Simulation summary

1. Mg₅ZnO₆ [C2/m], fluorine on the oxygen site (next to 4 Mg and 2 Zn), substituted fraction x = 1/12: GGA-PBEsol (remark: doubtful) cell spin magnetic moment 0.105 μ_B, highest spin moment of any atom 0.009 μ_B